{"formula": "tetragonal Li5AgTa2Te8", "sg": "I-4m2, No. 119", "xc": "r2SCAN", "density [g/cm3]": 4.42, "signed distance to the hull of all other phases (positive above) [meV/atom]": 29, "atomisation energy per atom [eV per atom]": 3.52}
{"formula": "Ni4Nb2O9", "sg": "Pbcn", "xc": "r²SCAN+U", "maximum local moment m_max [μB]": 1.67, "magnetization [T]": 0.00, "ferromagnetic stabilization energy relative to the lowest competing magnetic order [meV per magnetic atom]": -15}
{"formula": "tetragonal ZnBe31O32", "sg": "I-4m2, No. 119", "case": "temperature: 300", "xc": "r2SCAN", "highest principal lattice thermal conductivity (LTC) at 300 K from an r2SCAN phonon BTE calculation [W m⁻¹ K⁻¹]": 110.44, "directionally averaged lattice thermal conductivity κ_l at 300 K for a monoisotopic composition (Peierls–Boltzmann equation, r2SCAN) [W m⁻¹ K⁻¹]": 90.55, "proportion of heat-carrying phonon scattering due to four-phonon interactions in an r2SCAN BTE calculation at 300 K [%]": 3.2, "Λ_50 at 300 K (phonon BTE, r2SCAN) [nm]": 63.0, "aa component of the lattice thermal conductivity tensor at 300 K (BTE with r2SCAN force constants) [W m⁻¹ K⁻¹]": 76.89, "lattice thermal conductivity along the b axis at 300 K (BTE, r2SCAN) [W m⁻¹ K⁻¹]": 76.89}
{"formula": "orthorhombic Nb2Mo2C3", "sg": "Pmn2_1, No. 31", "xc": "r2SCAN", "density [g/cm3]": 8.35, "atomisation energy per atom [eV per atom]": 7.05, "D(E_F) [per eV per atom]": 0.50}
{"formula": "hexagonal SrMg3Hg2", "sg": "P6/mmm, No. 191", "xc": "r2SCAN", "modulus of rigidity [GPa]": 20, "E [GPa]": 52}
{"formula": "tetragonal CdGaAlSiAs4", "sg": "I-4, No. 82", "xc": "r²SCANh", "optical dielectric constant": 9.85, "lowest zone-center optical phonon frequency [1/cm]": 69, "highest Γ-point phonon frequency including LO–TO splitting [1/cm]": 411}
{"formula": "cubic Zr3Nb3C", "sg": "Fd-3m, No. 227", "case": "spin-orbit: if heavy", "xc": "r2SCAN", "logarithmic moment ω_log of the Eliashberg spectral function at the r2SCAN level, after any spin-orbit correction [meV]": 16.4, "r2SCAN London penetration depth λ_L in the clean limit, including any SOC correction [nm]": 124, "superconducting coherence length in the clean limit [nm]": 5, "relative spread of the superconducting gap over the Fermi surface (r2SCAN, with any SOC correction) [%]": 26, "r2SCAN λ⟨ω²⟩ with spin-orbit correction where applied [meV²]": 585}
{"formula": "triclinic OsW2Te4", "sg": "P1, No. 1", "xc": "r²SCAN+rVV10", "compression modulus [GPa]": 50}
{"formula": "rhombohedral CaMgTe2", "sg": "R-3m, No. 166", "case": "(10-14) surface", "xc": "r²SCAN+rVV10", "VBM depth below vacuum [eV]": 5.0}
{"formula": "orthorhombic YTaOsPtSb2", "sg": "Pmn2_1, No. 31", "case": "(100) surface", "xc": "r2SCAN", "surface energy [J m⁻²]": 1.6}
{"formula": "wurtzite-stannite Cu2CdSiS4", "case": "(120) surface", "xc": "r2SCAN", "surface energy [J m⁻²]": 0.3}
{"formula": "orthorhombic Li2PdH3", "sg": "Cmcm, No. 63", "xc": "r2SCAN", "density [g/cm3]": 4.25, "signed distance to the hull of all other phases (positive above) [meV/atom]": 19, "atomisation energy per atom [eV per atom]": 2.77, "D(E_F) [per eV per atom]": 0.12}
{"formula": "Mg3InGaSn3Sb8", "sg": "P-4", "case": "(120) surface", "xc": "r2SCAN", "surface energy [J m⁻²]": 0.6}
{"formula": "orthorhombic Sc4MgAg3", "sg": "Pmmm, No. 47", "case": "(112) surface", "xc": "r2SCAN", "vacuum work function [eV]": 3.8}
{"formula": "monoclinic FeInGa2", "sg": "P2_1/c, No. 14", "xc": "r²SCAN+rVV10", "ΔH_f [eV per atom]": 0.0}
{"formula": "2H-CuAlO2", "sg": "P63/mmc", "case": "temperature: 300", "xc": "HSE06", "HSE06 κ_ph(300 K) along the crystallographic c axis from the Peierls–Boltzmann equation [W m⁻¹ K⁻¹]": 80.97, "observed": "CuAlO2 (delafossite, R-3m): thermal conductivity = 3.5 W/(m K) (298 K)"}